Task: estimate the PBEsol result for anti-CdCl2-type cesium monoxide ((0001) biaxial strain, ε = -3.6%).
Answer: electron effective mass 0.35 m0

Task: estimate the GLLB-SC result for Zn2CdS2Se (No. 44) (with the lattice vectors of MgZn2S2Se).
Answer: electron effective mass 0.16 m0

Task: estimate the PBE result for zinc germanium dinitride (No. 14) (uniaxial [100] strain of +2%).
Answer: electron effective mass 0.17 m0

Q: What does LDA (VWN) give for cubic trilithium bismuthide (under uniaxial strain of -2.25% in the [111] direction, other dimensions fixed)?
A: The electron effective mass is 0.36 m0.

Q: What does LDA give for Hf3SnO8 (No. 156) (+1.5% equibiaxial strain in (0001), other strain components zero)?
A: The electron effective mass is 1.22 m0.

Q: What does SCAN give for Y2Sc3N5 (No. 166)?
A: The electron effective mass is 0.21 m0.

Task: estimate the TPSS result for a sheet of Hf3Se5S.
Answer: electron effective mass 0.36 m0

Q: What does GLLB-SC give for ordered Sn0.1Si0.4Ge0.5 (No. 8)?
A: The electron effective mass is 0.22 m0.

Task: estimate the PBEsol result for Al5InP6 (No. 156).
Answer: electron effective mass 0.33 m0

Task: estimate the PBE result for Bi2OSeTe (No. 160).
Answer: electron effective mass 0.20 m0

Task: estimate the vdW-DF-cx result for ordered W0.25Mo0.75O3 (No. 6) (uniaxial [100] strain of +0.75%).
Answer: electron effective mass 1.02 m0

Task: estimate the rSCAN result for HfGeSiO6 (No. 3).
Answer: electron effective mass 0.61 m0

Q: What does vdW-DF-cx give for TiGeO4 (Pnc2) (on the lattice of SnGeO4)?
A: The electron effective mass is 1.25 m0.

Q: What does PBE+D3 give for Al6ZnSiN8 (No. 6)?
A: The electron effective mass is 0.29 m0.

Q: What does LDA give for Zr2HfPb3O9 (No. 156)?
A: The electron effective mass is 0.36 m0.

Q: What does LDA+U give for WCdMg2O6 (No. 44)?
A: The electron effective mass is 0.52 m0.

Task: estimate the PBE result for a sheet of ordered Hf0.5Zr0.5S2 (ΔL/L_0 = +3% along the in-plane direction orthogonal to a shortest lattice vector, other dimensions clamped) (remark: doubtful).
Answer: electron effective mass 0.47 m0

Task: estimate the PBE result for Al8P7Sb (Cm) (remark: doubtful).
Answer: electron effective mass 0.34 m0

Q: What does PBEsol give for scandium orthotantalate (No. 119)?
A: The electron effective mass is 0.47 m0.

Task: estimate the PBEsol result for anatase titania (No. 141) ((110) biaxial strain, ε = +0.5%).
Answer: electron effective mass 0.57 m0
As measured, unstrained TiO2 (anatase, I41/amd) has an electron mass of 1 m_e (smallest effective mass, slightly oxygen-deficient).

Q: What does rSCAN give for Ge4S2SeTe (No. 6) ((001) biaxial strain, ε = +1%)?
A: The electron effective mass is 0.25 m0.

Q: What does PBE+D3(BJ) give for InGa5N6 (Cm)?
A: The electron effective mass is 0.14 m0.

Q: What does r²SCAN give for LaScO3 (P3m1) (at 2 GPa)?
A: The electron effective mass is 1.04 m0.

Q: What does PBEsol give for scheelite SrWO4 (I41/a) (-4.5% biaxial strain in the (001) plane, other dimensions held) (remark: doubtful)?
A: The electron effective mass is 3.26 m0.

Q: What does PBE+D3(BJ) give for ZrHf3S7Se (No. 8) (uniaxial [010] strain of -2.4%)?
A: The electron effective mass is 0.38 m0.

Task: estimate the PBEsol result for ScAlN2 (R-3m) (+1% biaxial strain in the (10-10) plane, other dimensions held) (remark: doubtful).
Answer: electron effective mass 0.36 m0

Task: estimate the revTPSS result for Al2Ga2InP5 (No. 44) ((010) biaxial strain, ε = -3.6%).
Answer: electron effective mass 0.36 m0

Task: estimate the PBE+D3(BJ) result for InAl4P2As3 (R3m).
Answer: electron effective mass 0.36 m0

Q: What does mBJ give for 2H delafossite copper indium oxide (uniaxial [0001] strain of +3%)?
A: The electron effective mass is 0.55 m0.

Task: estimate the rev-vdW-DF2 result for a sheet of ordered ZrS0.5Se1.5 (remark: doubtful).
Answer: electron effective mass 0.42 m0

Task: estimate the AM05 result for rock salt barium monoselenide (No. 225) (uniaxial [111] strain of +3.6%).
Answer: electron effective mass 0.42 m0

Task: estimate the r²SCAN result for GeSi2 (No. 74) (at a pressure of 6 GPa) (remark: doubtful).
Answer: electron effective mass 0.32 m0